Computed values

Formula & Case & Method & Remark & Average bond length for the stretching mode [Å] \\
\hline
α-cristobalite SiO2(101) with 4.9 single silanols per nm² & band of the Si-O stretch of OH bonded to Si (mixed with the motion of the slab's own bonds; the lower in wavenumber of 2 such; one mode per cell) at the reacting site after the step O-Hf(C5H5)(NMe2)2* → O-HfH(C5H5)(NMe2)* + MeN=CH2 (earlier: HfCp(NMe2)3 binds at O-H and loses NMe2 as HNMe2), 1.6 nm² cell & DFT (PBEsol) & the product may have lower forms & 1.636 \\
bare Si(100), with buckled dimers (p(2×2)) & band of the Si-N stretch of N bonded to two C and Si (mixed with the symmetric N-C stretch of CH3 bonded to N; one mode per cell) at the reacting site after the step SiMe3(NMe2) → SiMe3* + NMe2*, 1.2 nm² cell & DFT (PBEsol) & the product may have lower forms & 1.739 \\
clean β-Si$_{3}$N$_{4}$(0001) surface & band of the Si-C stretch of CH3 bonded to two Si (one mode per cell) at the reacting site after the step SiMe3(NMe2) → SiMe3* + NMe2*, cell covering 1.5 square nanometres & DFT (PBEsol) & the product may have lower forms & 1.940 \\